With rev-vdW-DF2, we obtain for ZnP$_{2}$ (P4$_{1}$2$_{1}$2, #92) an energy of a P21/c polymorph relative to this structure of 0.000 eV per atom and an energy of a P43212 polymorph relative to this structure of 0.000 eV per atom.

With HSE06 ΔSCF on r2SCAN+rVV10 geometries, we obtain for an O atom (in C6MoO6; bonded to C; 2.2 Å above the adsorbate-free surface's top heavy atom; one of 4 alike) of reacted Mo(CO)6 (turned into C6H2MoNO6 (with NH2 from the slab, on Si)) on amorphous Si$_{3}$N$_{4}$ surface with 4.3 NH$_{2}$ and 4.3 NH groups per nm² (coverage = 0.86/nm2) (remark: not checked against measurements; one small patch, and a learned potential made the glass; the surface is metastable, as it has a lower form; other products may be lower) a core-level O 1s binding-energy shift (relative to O bonded to C in gaseous hexacarbonylmolybdenum) of -2.52 eV.

Calculations on the (O$_{\mathrm{i}}$ + As$_{\mathrm{Si}}$) complex in low quartz (SiO$_{2}$) (ground-state structure at each charge state q) with DD-r2SCAN (remark: the supercell may bias an open shell's anisotropy; not checked against measurements) yield a dE_f/dε for biaxial strain in the (001) plane, tension positive, q = 0 of -51 meV/%, a strain derivative of the defect formation energy for uniaxial stress along [100] (tensile strain positive), charge state 0, minimum over defect orientations of -25 meV/% and a maximum ∂E$_{form}$/∂ε over orientations, uniaxial tension along [100] with lateral relaxation, charge state 0 of -18 meV/%.

With transition-state theory on r2SCAN+rVV10, we obtain for the reaction RuCpEt(CO)2 → Ru(C5H5)Et(CO)* + CO* (RuCpEt(CO)2 = dicarbonyl(cyclopentadienyl)(ethyl)ruthenium) on clean Cu(111) surface (at a gas pressure of 10 Pa, in a 0.88 nm² simulation cell) (remark: this method missed its lab check on sticking probabilities) an Arrhenius activation energy referenced to the adsorbed state at 250 °C of 0.11 eV, a log₁₀ of the Arrhenius prefactor for the surface reaction starting from the adsorbed state, in s⁻¹, at 250 °C of 11.6, a log10[k(250 °C)/s⁻¹] for the adsorbed precursor state reacting of 10.5, a log10 k$_{r}$ (reverse reaction, k$_{r}$ in s⁻¹) at 250 °C of 8.0 and a log10 of the site-normalised forward rate (s⁻¹) at 250 °C, reverse step neglected of 4.1.

Calculations on the gas-phase dissociative ionization e⁻ + Sn(iPr)(NMe2)3 → Sn(NMe2)3 + iPr⁺ + 2 e⁻ with ωB97M-V//ωB97X-D3(BJ) (remark: not checked against measurements) yield a thermodynamic threshold (T = 0 K) of 9.64 eV.

Calculations on the 11 O atoms (those within 4 Å of the defect) at interstitial H (charge -1; as H on metal; nearest metals Ga at 1.6 Å, In at 2.0 Å, Ga at 2.9 Å, Ga at 3.1 Å and Ga at 3.1 Å) in amorphous InGaZnO4 of low density (5.24 g/cm³) with DFT (r2SCAN) (remark: not checked against measurements; a learned potential made the glass; usually not the lowest form at this charge; without the cell's charged background, about 0.2 eV higher per unit of positive charge) yield an average initial-state O 1s core-level binding energy shift relative to the same atoms in the defect-free structure of -0.25 eV.

Calculations on an O atom (bonded to 1 In and 3 Zn; 3.30 Å from the defect) at an O vacancy holding one H (charge +1; as H on metal; the missing O was bonded to 4 Zn; nearest metals Zn at 2.1 Å, Zn at 2.3 Å, Zn at 2.4 Å, Zn at 2.6 Å and Zn at 3.3 Å) in amorphous indium gallium zinc oxide with an atomic ratio of In:Ga:Zn = 1:1:4 with DFT (r2SCAN) (remark: such values missed their lab check; a learned potential made the glass; includes a lasting rearrangement of the glass; the sign means little, as η is near 1) yield a C_Q (e²qQ/h) of ¹⁷O of 1.93 MHz and an asymmetry η$_{Q}$ of the quadrupole coupling tensor of 0.98.

Calculations on a single copper adatom on Mo(110) whose surface layer is a quarter Pb with r2SCAN+rVV10 (remark: this method missed its lab check on metal adatoms; the added element's arrangement is assumed) yield an E$_{ads}$ (vs. isolated atom, negative = bound) of -3.448 eV.

Calculations on D022 Al3Hf(112) under a thin melt-quenched TiN layer (film areal density 45×10¹⁴ cm⁻², averaged over 2 structural models, A = 116 Å²) with PBEsol + Boltzmann transport (remark: the same calculation in r2SCAN missed its lab check on pure metals; a learned potential made the layer; so thin a layer can crystallize, which makes the result depend on the cell) yield a surface diffuseness 1 − p (0 = fully specular) of 0.887, a current-direction-averaged slope of film resistivity versus inverse thickness per surface, thick-film limit of 23.45 μΩ cm nm, a surface-scattering contribution to the resistivity–thickness product per surface, thick-film limit, current along [11-1] of 28.22 μΩ cm nm and a surface-scattering contribution to the resistivity–thickness product per surface, thick-film limit, current along [1-10] of 18.66 μΩ cm nm.

With r2SCAN+rVV10, we obtain for one N2 molecule in amorphous SiBCN with 8 at.% H (Si$_{28}$B$_{24}$N$_{54}$C$_{8}$H$_{10}$ model) (lowest-energy interstitial site of one cell, centre 3.14 Å from the nearest pristine host atom, shortest contact with the host N···H 2.78 Å, static configuration) (remark: the glass is a bond-switching model; for the intact gas, which may also react with the glass) a harmonic wavenumber ν̃ of the highest-frequency guest mode in a rigid glass matrix of 2490 cm-1, an ω$_{harm}$ of the guest (2nd highest mode, fixed host) of 120 cm-1, a 3rd highest harmonic eigenfrequency of the guest with the glass immobilised of 100 cm-1, a 4th highest harmonic frequency of the guest (host atoms fixed) of 100 cm-1, a 5th highest harmonic frequency of the guest (host atoms fixed) of 50 cm-1 and a 6th highest harmonic frequency of the guest (host atoms fixed) of 30 cm-1.

With DFT (PBEsol), we obtain for the band of the antisymmetric C-H stretch of CH2 bonded to C and S (mixed with the antisymmetric C-H stretch of CH3 bonded to C; one mode per cell) at the reacting site after the step OH* + EtSH → SEt* + H2O on hydroxylated (-111) surface of monoclinic HfO$_{2}$ with 2.3 terminal OH/nm² and 2.3 bridging OH/nm² (slab model with a cell area of 1.3 nm²) (remark: not checked against measurements; the product may have lower forms) an I$_{IR}$ per cell (E ⊥ surface) of 2.0 km/mol.

With r2SCAN-D4/SMD//B3LYP-D4, we obtain for the aqueous cleavage of the Si-N bond of SiH(OH)2-NHSiH3 (a cluster model of silicon nitride) by H3PO4 (3 further explicit waters, etchant at 1 mol/L, associative path) (remark: this method missed its lab check; the change with temperature is unreliable; ωB97M-V's Si-N barriers are far below those from measured etch rates) a per-bond log10 TST rate (rate in s⁻¹) for 1 M etchant at T = 80 °C of 6.6 and a per-bond log10 TST rate (rate in s⁻¹) for 1 M etchant at T = 160 °C of 5.7.